According to DFT-PBEsol, cubic Sc₂TcPt in Fm3̄m has an electrical resistivity at 300 K of 6.2 μΩ·cm. At the DFT-r2SCAN level, tetragonal ThIr₂Be₂ in I4/mmm shows an electrical resistivity at 300 K of 16.8 μΩ·cm. According to DFT-r2SCAN, tetragonal LaNiRhAs₂ in P4/nmm has an electrical resistivity at 300 K of 49.0 μΩ·cm. According to DFT-r2SCAN, orthorhombic La₂Ni₂Br in Ama2 has an electrical resistivity at 300 K of 136.6 μΩ·cm. At the DFT-r2SCAN level, CeRu3C in Pm-3m shows an electrical resistivity at 300 K of 16.3 μΩ·cm. According to DFT-r2SCAN, tetragonal ordered Zr₀.₅Ti₁.₅As in I4/mmm has an electrical resistivity at 300 K of 23.9 μΩ·cm. According to DFT-PBEsol, hexagonal Ti₂InB₂ in P6̄m2 has an electrical resistivity at 300 K of 14.1 μΩ·cm. According to DFT-r2SCAN, YCd2Sn in P4/mmm has an electrical resistivity at 300 K of 11.8 μΩ·cm.